Simulation summary

r2SCAN predicts that titanium tantalum carbide (TiTaC) [P3m1] has a crystal density of 9.940 g/cc, an average nearest-neighbor distance ⟨dNN⟩ of 2.152 Å, a lattice parameter a of 3.075 Å, a c of 4.912 Å and an average of the 3 shortest interatomic distances from the Ta site of 2.176 Å. r2SCAN gives silver gold iodide (AgAuI₂) [I4/mcm] a crystal density of 8.235 g/cc, an average nearest-neighbor distance ⟨dNN⟩ of 2.978 Å, a lattice parameter a of 7.868 Å, a c of 7.279 Å and an average of the 14 shortest interatomic distances from the Au site of 3.574 Å. PBEsol predicts that VNb₂CN₂ [P6̄m2] has a crystal density of 7.563 g/cc, an average nearest-neighbor distance ⟨dNN⟩ of 2.150 Å, a lattice parameter a of 2.902 Å, a c of 8.331 Å and an average of the 6 shortest interatomic distances from the V site of 2.098 Å. PBEsol gives gallium scandium nitride (GaScN₂) [R3m] a crystal density of 4.628 g/cc, an average nearest-neighbor distance ⟨dNN⟩ of 1.988 Å, a lattice parameter a of 3.303 Å, a c of 16.26 Å and an average of the 4 shortest interatomic distances from the Sc site of 2.059 Å. r2SCAN gives tin zinc oxide (SnZnO₂) [I4̄2d] a crystal density of 5.862 g/cc, an average nearest-neighbor distance ⟨dNN⟩ of 2.079 Å, a lattice parameter a of 5.050 Å, a c of 9.600 Å and an average of the 4 shortest interatomic distances from the Sn site of 2.336 Å. PBEsol predicts that CaMgO₂ (calcium magnesium oxide) [P4/mmm] has a crystal density of 3.401 g/cc, an average nearest-neighbor distance ⟨dNN⟩ of 2.272 Å, an average nearest-neighbor distance around Ca (CN = 6) of 2.274 Å and an average nearest-neighbor distance around Mg (CN = 6) of 2.274 Å. PBEsol gives fcc palladium (+0.75% isotropic strain within the (001) plane) a crystal density of 12.11 g/cc, an average nearest-neighbor distance ⟨dNN⟩ of 2.735 Å, a shortest Pd nearest-neighbour distance of 2.735 Å, a largest Pd–ligand distance in the first coordination shell of 2.760 Å and a strain perpendicular to the (001) plane of -1.111 %. When unstrained Pd (cubic, Fm-3m) is measured, the density is 12 g/cm³ (293 K). PBEsol gives hcp cadmium metal [P6₃/mmc] a crystal density of 8.978 g/cc, an average nearest-neighbor distance ⟨dNN⟩ of 2.998 Å, a lattice parameter a of 2.998 Å, a c of 5.343 Å and an average of the 12 shortest interatomic distances from the Cd site of 3.090 Å. Experiment gives it a density of 8.65 g/cm³ (hexagonal, 298 K) and a = 2.98 Å.